Within DFT-PBEsol, Mg2SiSe4 [Pnma, #62] (compare: mixture) is found to have a PBEsol equilibrium volume of 23.09 Å³ per atom and an energy of formation ΔEf (GGA-PBEsol) of -0.920 eV per atom.